Simulation summary

Crystal	System	Method	Remark	Result
clean Cu(111) surface	reaction RuO4 → RuO3* + O* at a full inhibitor layer of butanoic acid (bound by nPrCOOH → C4H7O2* + ½ H2; 6.1 per nm²), less one molecule per cell,, 1.48 nm² periodic slab, gas held at 10 Pa	transition-state theory on r²SCAN+rVV10	not checked against measurements; from a constrained structure, not a true saddle; the adsorbed precursor is ionized, so this holds only at about one per cell; the inhibitors move aside, over an unknown barrier; the rate leaves out the wait in a deeper state, so may be far too fast; the top may be a constrained point on the way into the layer; with estimated vibrations	Arrhenius activation energy at 250 °C, relative to the adsorbed state 0.21 eV; log10 of the pre-exponential factor for the reaction from the adsorbed state in s⁻¹ at 250 °C 12.1; log10 of the surface reaction rate constant relative to the adsorbed state, k in s⁻¹, T = 250 °C 10.0
SiOCH model surface of methylated a-SiO2 (2.8 Si-CH3/nm², 1.4 OH/nm²)	reaction [C4H9O3P]H* + MoO2Cl2 → [C4H9O3P]MoO2Cl* + HCl at a full inhibitor layer of butylphosphonic acid (bound by BuPO3H2 + OH* → PC4H10O3* + H2O; 0.7 per nm²), 1.45 nm² periodic slab, gas held at 10 Pa	transition-state theory on optB88-vdW//r²SCAN+rVV10	not checked against measurements; from a constrained structure, not a true saddle; one patch of a glass that a learned potential made; the constraint may raise the top; the slab may have a lower form; with estimated vibrations	Arrhenius activation energy at 400 °C, relative to the adsorbed state 0.52 eV; log10 of the surface reaction rate constant relative to the adsorbed state, k in s⁻¹, T = 400 °C 9.3; log10 of the probability of reaction per gas-surface collision at 400 °C -1.8
clean W(110) surface	reaction Mo(cht)(CO)3 → C10H7MoO3* + H* (by C-H scission; Mo(cht)(CO)3 = tricarbonyl(cycloheptatriene)molybdenum) at a full inhibitor layer of aniline (bound by aniline → C6H6N* + ½ H2; 2.0 per nm²), less one molecule per cell,, 1.48 nm² periodic slab, gas held at 10 Pa	transition-state theory on rev-vdW-DF2//r²SCAN+rVV10	not checked against measurements; with estimated vibrations	Arrhenius activation energy at 250 °C, relative to the adsorbed state 0.22 eV; log10 of the surface reaction rate constant relative to the adsorbed state, k in s⁻¹, T = 250 °C 11.0; log10(k_rev/s⁻¹) at 250 °C 4.2; log10 of the probability of reaction per gas-surface collision at 250 °C 0.0
clean Ru(0001) surface	reaction Hf(OtBu)4 → C16H35HfO4* + H* (by C-H scission; Hf(OtBu)4 = tetrakis(tert-butoxo)hafnium) at a full inhibitor layer of trimethoxy(propyl)silane (bound by Si(nPr)(OMe)3 → SiC6H15O3* + ½ H2; 1.9 per nm²), less one molecule per cell,, 1.57 nm² periodic slab, gas held at 10 Pa	transition-state theory on r²SCAN+rVV10	not checked against measurements; with estimated vibrations	Arrhenius activation energy at 250 °C, relative to the adsorbed state 0.43 eV; log10 of the pre-exponential factor for the reaction from the adsorbed state in s⁻¹ at 250 °C 11.4; log10 of the surface reaction rate constant relative to the adsorbed state, k in s⁻¹, T = 250 °C 7.2; log10(k_rev/s⁻¹) at 250 °C 3.1; log10 of the probability of reaction per gas-surface collision at 250 °C -2.5
amorphous HfO2 film surface with an areal OH density of 6.7/nm²	reaction [CH3O3S]* + HfCp(NMe2)3 → NMe2* + [CH3O3S]Hf(C5H5)(NMe2)2* (HfCp(NMe2)3 = (cyclopentadienyl)tris(dimethylamido)hafnium) at a full inhibitor layer of methanesulfonic acid (bound by MeSO3H + OH* → CH3SO3* + H2O; 4.2 per nm²), 1.19 nm² periodic slab, gas held at 10 Pa	transition-state theory on rev-vdW-DF2//r²SCAN+rVV10	not checked against measurements; from a constrained structure, not a true saddle; one patch of a glass that a learned potential made; with estimated vibrations	Arrhenius activation energy at 250 °C, relative to the adsorbed state 2.01 eV; log10 of the surface reaction rate constant relative to the adsorbed state, k in s⁻¹, T = 250 °C -11.3; log10(forward TOF / s⁻¹) at 250 °C, without the back reaction -20.9
amorphous Si3N4 with 4.3 NH2 and 4.3 NH per 100 Å² of surface	reaction [C2H3O2]* + Hf(MeCp)2Me2 → Me* + [C2H3O2]Hf(MeCp)2Me (Hf(MeCp)2Me2 = dimethylbis(methylcyclopentadienyl)hafnium) at a full inhibitor layer of acetic acid (bound by AcOH + NH2* → C2H3O2* + NH3; 4.3 per nm²), less one molecule per cell,, 1.16 nm² periodic slab, gas held at 10 Pa	transition-state theory on HSE06-D3(BJ)//r²SCAN+rVV10	not checked against measurements; crowded by its periodic images; from a constrained structure, not a true saddle; its edge-sharing tetrahedra may be unusually reactive; one patch of a glass that a learned potential made; the slab has a lower form; with estimated vibrations	Arrhenius activation energy at 250 °C, relative to the adsorbed state 1.79 eV; log10 of the surface reaction rate constant relative to the adsorbed state, k in s⁻¹, T = 250 °C -5.2
bare C54-TiSi2(001)	reaction MoCl5 → MoCl4* + Cl* at a full inhibitor layer of pyridine (bound by pyridine → C5H4N* + H*; 3.8 per nm²), less one molecule per cell,, 1.57 nm² cell, gas at 10 Pa	transition-state theory on r²SCAN+rVV10	not checked against measurements; the inhibitors move aside, over an unknown barrier; the slab has a lower form; with estimated vibrations	Arrhenius activation energy at 400 °C, relative to the adsorbed state 0.15 eV; log10 of the pre-exponential factor for the reaction from the adsorbed state in s⁻¹ at 400 °C 13.2; log10 of the surface reaction rate constant relative to the adsorbed state, k in s⁻¹, T = 400 °C 12.0; log10 of the probability of reaction per gas-surface collision at 400 °C 0.0
clean Mo(110) surface	reaction C4H11OSi* + H2 → SiMe3(OMe) + H* at a full inhibitor layer of methoxytrimethylsilane (bound by SiMe3(OMe) → SiC4H11O* + ½ H2; 2.6 per nm²), 1.54 nm² periodic slab, gas held at 10 Pa	transition-state theory on rev-vdW-DF2//r²SCAN+rVV10	r2SCAN+rVV10 missed its lab check on layers' densities and losses; a barrierless path may exist; a higher saddle may lie on the way; a lower path may exist; the adsorbed molecule has a nearly broken bond; the saddle covers only part of the step	Arrhenius activation energy at 250 °C, relative to the adsorbed state 0.51 eV; log10 of the surface reaction rate constant relative to the adsorbed state, k in s⁻¹, T = 250 °C 6.8
bare TiN(100)	reaction Ru(EtCp)2 → C14H17Ru* + H* (by C-H scission, on the surface's metal atoms; Ru(EtCp)2 = bis(ethylcyclopentadienyl)ruthenium) at a full inhibitor layer of hexamethyldisilazane (bound by SiMe3(NHSiMe3) → Si2C6H18N* + ½ H2; 1.7 per nm²), less one molecule per cell,, 1.78 nm² cell, gas at 10 Pa	transition-state theory on optB88-vdW//r²SCAN+rVV10	not checked against measurements; from a constrained structure, not a true saddle; with estimated vibrations	Arrhenius activation energy at 250 °C, relative to the adsorbed state 0.95 eV; log10 of the surface reaction rate constant relative to the adsorbed state, k in s⁻¹, T = 250 °C 4.3; log10 of the probability of reaction per gas-surface collision at 250 °C -0.8
amorphous Al2O3 film surface with an areal OH density of 7.2/nm²	reaction [C2H5O]* + Mo(CO)6 → [C2H5O]Mo(CO)5* + CO at a full inhibitor layer of ethanol (bound by EtOH + OH* → C2H5O* + H2O; 5.4 per nm²), less one molecule per cell,, 1.11 nm² periodic slab, gas held at 10 Pa	transition-state theory on ωB97M-V//r²SCAN+rVV10	not checked against measurements; one patch of a glass that a learned potential made; the slab has a lower form; with estimated vibrations	Arrhenius activation energy at 250 °C, relative to the adsorbed state 1.72 eV; log10 of the surface reaction rate constant relative to the adsorbed state, k in s⁻¹, T = 250 °C -3.5; log10(k_rev/s⁻¹) at 250 °C 7.2; log10 of the probability of reaction per gas-surface collision at 250 °C -14.1
amorphous Ta2O5 film surface with an areal OH density of 4.7/nm²	reaction Mo(CO)6 → Mo(CO)5* + CO, 1.27 nm² periodic slab, gas held at 10 Pa	transition-state theory on HSE06-D3(BJ)//r²SCAN+rVV10	r2SCAN+rVV10 missed its lab check on sticking probabilities; one patch of a glass that a learned potential made; the slab has a lower form	Arrhenius activation energy at 250 °C, relative to the adsorbed state 1.27 eV; log10 of the surface reaction rate constant relative to the adsorbed state, k in s⁻¹, T = 250 °C 0.8; log10(k_rev/s⁻¹) at 250 °C 6.0; log10 of the probability of reaction per gas-surface collision at 250 °C -7.9
Cu2O(100) with 5.6 bridging OH/nm² (model of native copper oxide)	reaction Ru(cymene)(chd) → Ru(cymene)* + chd (with one of the surface's OH pulled off it and onto the Ru in the product's settled form; Ru(cymene)(chd) = (1,3-cyclohexadiene)(p-cymene)ruthenium), 1.43 nm² periodic slab, gas held at 10 Pa	transition-state theory on rev-vdW-DF2//r²SCAN+rVV10	this method missed its lab check on sticking probabilities; a higher saddle may lie on the way; a lower path may exist; crowded by its periodic images; the saddle may be that of another motion; with estimated vibrations	Arrhenius activation energy at 250 °C, relative to the adsorbed state 2.45 eV; log10 of the surface reaction rate constant relative to the adsorbed state, k in s⁻¹, T = 250 °C -12.4